Calculated properties

formula; space group; case; functional; remark; surface energy [J/m²]; lab value
HgZnS2; P3m1; (11-20) surface, 3.9 Å film; SevenNet-0 (machine-learned potential); -; 0.1; -
PbCdTe2; #166; (11-20)-oriented surface, 6.7-Å-thick slab; PBE; -; 0.3; -
YIn2GaN4; Cm; (010) surface, 8.9 Å film; PBE; -; 1.1; -
Pd6Ge2Si; P-62m; (10-10) surface, 5.8 Å film; MACE-MPA-0 (machine-learned potential); -; 1.2; -
Ga2AlAs2Sb; #156; (11-20)-oriented surface, 8.3-Å-thick slab; r2SCAN; doubtful: it includes the strain energy of another functional's geometry; 0.6; -
Al4N3P; #156; (11-20)-oriented surface, 4.9-Å-thick slab; PET-MAD-S 1.6 (machine-learned potential); -; 1.4; -
zinc blende GaP; #216; (110)-oriented surface, 7.7-Å-thick slab; PBE; doubtful: it includes the strain energy of another functional's geometry; 0.7; surface energy = 1.5 J/m² (single crystal, (110) face, indentation bend fracture)
CuPt-ordered InGaSb2; #160; (11-20)-oriented surface, 8.9-Å-thick slab; LDA; -; 0.5; -
Ge5STe4; #8; (010)-oriented surface, 4.2-Å-thick slab; PET-OMat-S (machine-learned potential); -; 0.2; -
α-AlH3; -; (11-20)-oriented surface, 6.7-Å-thick slab; PBEsol+D3(BJ); doubtful: it includes the strain energy of another functional's geometry; 0.9; -
YPbPS; P4/mmm; (110) surface, 11.5 Å film; optB88-vdW; doubtful: it includes the strain energy of another functional's geometry; 0.6; -
NaYS2; #166; (11-20)-oriented surface, 6.0-Å-thick slab; PET-OMAD-S (machine-learned potential); -; 1.0; -
PbSi2Ge3; #44; (010)-oriented surface, 6.1-Å-thick slab; r2SCAN; doubtful: it includes the strain energy of another functional's geometry; 1.1; -
SiGe2N4; #11; (010)-oriented surface, 7.6-Å-thick slab; r2SCAN; doubtful: it includes the strain energy of another functional's geometry; 2.5; -
CoCu5; P2/m; (001) surface, 18.5 Å film; RPBE; doubtful: it includes the strain energy of another functional's geometry; 1.5; -
Fe2GeSi; #4; (100)-oriented surface, 13.7-Å-thick slab; PBE; -; 1.6; -